Compound & System & Method & Remark & Isotropic component of the ¹⁷⁷Hf hyperfine tensor [MHz] & ¹⁷⁷Hf anisotropic hyperfine parameter b (A∥ = a + 2b) [MHz] \\
\hline
wurtzite AlN & Hf$_{Al}$-Zr$_{Al}$ pair, charge +1, spin 1/2, about C1 symmetry, nucleus: Hf with 4 N at 2.03 to 2.08 Å, part of the defect, 3.05 Å from the atom with the most spin & DD-PBE0 on HSE06 geometries & hardly checked against measurements for such a metal; the isotropic part lacks core polarization & 35.0 & 23.5 \\
monoclinic HfO$_{2}$ & Sr$_{Hf}$-Ta$_{Hf}$ pair, charge -2, spin 1/2, about C1 symmetry, nucleus: Hf with 7 O at 2.05 to 2.23 Å, 3.4 Å from the atom with the most spin & HSE06 & hardly checked against measurements for such a metal; the isotropic part lacks core polarization & 18.9 & -0.33 \\
zircon-type HfSiO$_{4}$ & B$_{Si}$-B$_{Si}$ pair, charge -1, spin 1/2, about C1 symmetry, nucleus: Hf with 8 O at 2.08 to 2.37 Å, 2.32 Å from the atom with the most spin & HSE06 & this charge is never the stable one; the isotropic part lacks core polarization & -11.9 & -0.53 \\
monoclinic ZrO$_{2}$ & Hf$_{Zr}$-Ta$_{Zr}$ pair, charge 0, spin 1/2, about C1 symmetry, nucleus: Hf with 7 O at 2.05 to 2.26 Å, part of the defect, 3.45 Å from the atom with the most spin & DD-PBE0 on HSE06 geometries & hardly checked against measurements for such a metal; the isotropic part lacks core polarization & 0.96 & -0.09 \\